Calculated properties

[LAK on r2SCAN geometries] InGaZnO4 (amorphous, quench rate = 3 K/ps), O atom (bonded to 2 In and 1 Zn; 3.55 Å from the defect) at an O vacancy (charge +2; the missing O was bonded to 2 Ga and 2 Zn; nearest metals Ga at 2.1 Å, Zn at 2.2 Å, Zn at 2.3 Å, Ga at 2.3 Å and In at 3.4 Å) (remark: such values missed their lab check; a learned potential made the glass): quadrupole coupling C_Q of ¹⁷O = 5.03 MHz